compound  symmetry  case  method  remark  result
RbK2PtO4  I-4m2  (100) surface, 9.5 Å film  DFT-HSE06  -  density of states N(E) averaged over approximately EF ± 0.2 eV 0.558 states/eV per atom
MoPt6Ni5(001) slab  #71  thickness t = 11.4 Å  EAM (force field)  -  surface energy per unit area 2.35 J/m²
Cd7S6Se  #160  indium-on-cadmium substitution (site 1 of 7), on 1 of 21 sublattice sites  DFT-HSE06  -  calculated maximum bandgap in the neighbourhood of the Fermi energy 1.350 eV; calculated occupied-unoccupied gap 0.000 eV
YInBi2  P4/mmm  (110) surface, 8.8 Å film  DFT (LDA)  doubtful: it includes the strain energy of another functional's geometry  surface energy per unit area 0.64 J/m²
MoIr5(010) slab  #12  thickness t = 3.8 Å  PET-MAD-S 1.6 (machine-learned potential)  -  surface energy per unit area 3.02 J/m²
PdN2O6  #14  two-dimensional crystal, 1L nanosheet  DFT (LDA)  -  hole effective mass mh* harmonically averaged over directions 3.097 m_e
LiZr3  #139  neutral lithium vacancy, supercell size: 32 atoms  vdW-DF2  -  density of states N(E) averaged over approximately EF ± 0.4 eV 1.126 states/eV per atom
CdPo(110) slab  #216  thickness t = 11.8 Å  TASK  -  VBM depth below vacuum 5.08 eV
Mg3Y3IrPt2  #189  -  DFT-HSE06  -  density of states N(E) averaged over approximately EF ± 0.2 eV 0.538 states/eV per atom
Cu3Au-type TaIr3  -  -  MS-B86bl  -  density of states N(E) averaged over approximately EF ± 0.4 eV 0.400 states/eV per atom
La8AgGa2  #12  -  PET-MAD-S 1.6 (machine-learned potential)  -  G_Hill 10.25 GPa; Young's modulus (Voigt–Reuss–Hill average) 28.06 GPa; Poisson's ratio νH in the Hill approximation 0.368; aggregate compressional wave velocity VP 2.702 km s⁻¹; aggregate shear-wave velocity VS 1.233 km s⁻¹; Debye temperature (elastic) 132.6 K
W3RuIr2  #123  -  DFT-HSE06  doubtful: it includes the strain energy of another functional's geometry  formation energy from the elements -0.19 eV/atom